Computed values

reaction of H2O2 with GeCl(OH)3 in water to give HCl and Ge(OH)3(OOH), undissociated molecules at 1 mol/L in pure water, no explicit solvent | ωB97M-V/C-PCM//B3LYP-D4 (remark: checked against only a few measurements) | Gibbs energy of reaction at 25 °C: 42.3 kJ/mol
aqueous reaction H3PO4 + [Si(OH)3(OAl(OH)3)]⁻ → [P(O)(OH)2(OAl(OH)3)]⁻ + Si(OH)4, undissociated molecules at 1 mol/L in pure water, no explicit solvent | ωB97M-V/C-PCM//B3LYP-D4 (remark: checked against only a few measurements) | Gibbs energy of reaction at 25 °C: -34.6 kJ/mol
reaction of NH3 with SiH2(SiH3)2 in water to give SiH(NH2)(SiH3)2 and H2, undissociated molecules at 1 mol/L in pure water, no explicit solvent | LC-ωPBE-D3(BJ)/SMD//B3LYP-D4 (remark: checked against only a few measurements) | Gibbs energy of reaction at 25 °C: -5.1 kJ/mol
reaction producing InF3(H2O) plus In(OH)3(H2O) from In(OH)2(OInF2(H2O))(H2O) and HF in aqueous medium, undissociated molecules at 1 mol/L in pure water, no explicit solvent | ωB97M-V/SMD//B3LYP-D4 (remark: checked against only a few measurements; the continuum hydrates HF too weakly) | Gibbs energy of reaction at 25 °C: 7.0 kJ/mol | electronic energy of reaction: 27.7 kJ/mol
reaction producing YF2(OOH)(H2O) plus Y(OH)3(H2O) from Y(OH)2(OYF2(H2O))(H2O) and H2O2 in aqueous medium, undissociated molecules at 1 mol/L in pure water, no explicit solvent | DLPNO-CCSD(T)/CBS//B3LYP-D4 plus ωB97M-V/SMD solvation (remark: checked against only a few measurements) | Gibbs energy of reaction at 25 °C: 18.5 kJ/mol
the aqueous reaction HF + SiH3(OH) → SiH3F + H2O, undissociated molecules at 1 mol/L in pure water, no explicit solvent | r2SCAN-D4/SMD//B3LYP-D4 (remark: checked against only a few measurements; the continuum hydrates HF too weakly) | Gibbs energy of reaction at 25 °C: -33.2 kJ/mol
aq. reaction yielding SiH3(NH2) + Si(OH)2(NH2)(OP(O)(OH)2) from Si(OH)2(NH2)(NHSiH3) + H3PO4, undissociated molecules at 1 mol/L in pure water, no explicit solvent | DLPNO-CCSD(T)/CBS//B3LYP-D4 plus ωB97M-V/SMD solvation (remark: checked against only a few measurements) | Gibbs energy of reaction at 25 °C: -43.3 kJ/mol
formation of InF(OH)2(H2O) and Sn(OH)4 from HF and Sn(OH)3(OIn(OH)2(H2O)) in an aqueous medium, undissociated molecules at 1 mol/L in pure water, no explicit solvent | ωB97M-V/SMD//B3LYP-D4 (remark: checked against only a few measurements; the continuum hydrates HF too weakly) | Gibbs energy of reaction at 25 °C: -43.4 kJ/mol | electronic energy of reaction: -18.6 kJ/mol
aq. reaction yielding SiH3(NH2) + Si(NH2)2(OSiH3)(OP(O)(OH)2) from Si(NH2)2(OSiH3)(NHSiH3) + H3PO4, undissociated molecules at 1 mol/L in pure water, no explicit solvent | DLPNO-CCSD(T)/CBS//B3LYP-D4 plus ωB97M-V/SMD solvation (remark: checked against only a few measurements) | Gibbs energy of reaction at 25 °C: -57.2 kJ/mol
formation of W(O)2(OH)(ONH2) and W(O)2(OH)2 from NH2OH and W(O)2(OH)(OW(O)2(OH)) in an aqueous medium, undissociated molecules at 1 mol/L in pure water, no explicit solvent | DLPNO-CCSD(T)/CBS//B3LYP-D4 plus ωB97M-V/SMD solvation (remark: checked against only a few measurements) | Gibbs energy of reaction at 25 °C: -12.9 kJ/mol
formation of Ta(O)(OH)2(NH2) and Ta(O)F(OH)2 from HF and Ta(O)(OH)2(NHTa(O)(OH)2) in an aqueous medium, undissociated molecules at 1 mol/L in pure water, no explicit solvent | PBE0-D3(BJ)/SMD//B3LYP-D4 (remark: checked against only a few measurements; the continuum hydrates HF too weakly) | Gibbs energy of reaction at 25 °C: -73.9 kJ/mol
reaction of Si(OH)2(OSiH3)(CH2CH2CH2NH2) with H2O in water to give Si(OH)3(CH2CH2CH2NH2) and SiH3(OH), undissociated molecules at 1 mol/L in pure water, no explicit solvent | ωB97M-V/SMD//B3LYP-D4 (remark: checked against only a few measurements) | Gibbs energy of reaction at 25 °C: 8.7 kJ/mol | electronic energy of reaction: 21.8 kJ/mol